DFT results

formula; symmetry; system; method; remark; result
gas-phase proton-transfer reaction WBr5 + HCOOH → W(HCOO)Br4 + HBr; -; -; ωB97X-D3(BJ) (ωB97X-V for some structures); -; "entropy of reaction at 298 K and 1 bar -32.5 J/(mol K); ZPE correction to ΔH_rxn -11.1 kJ mol⁻¹"
Ti:HfO2 in the antipolar Pbca phase, 6.25 cation% Ti; -; on a (001) polar-phase template at 0% epitaxial strain, in its own energetically favored orientation, one Hf30Ti2O64 quasirandom configuration; HSE06 on r²SCAN+rVV10 geometries; not checked against measurements; total energy difference with respect to the Pca2_1 ferroelectric film -6.3 meV per formula unit
the reaction Ta(CH3O)3(NH2)* + H* → Ta(CH3O)2(NH2)* + CH3OH* on N-terminated ε-TaN(10-11); -; -; rev-vdW-DF2; "this method missed its lab check; a much lower path may exist; only an estimate, as no saddle converged"; ETS − EIS, with the reactants adsorbed separately as the initial state 2.26 eV
cubic Y2O3; Ia-3; N on O's site next to a vacancy of Y, charge -3, spin 1/2, on the Y site with 6 O at a mean 2.28 Å, about C1 symmetry, nucleus: Y with 5 O at 2.12 to 2.40 Å and 1 N at 2.31 Å, 2.31 Å from the atom with the most spin; PBEsol on HSE06 geometries; the isotropic part lacks core polarization; "A_iso(⁸⁹Y) -0.44 MHz; anisotropic ⁸⁹Y hyperfine parameter b (A∥ = a + 2b) -1.89 MHz"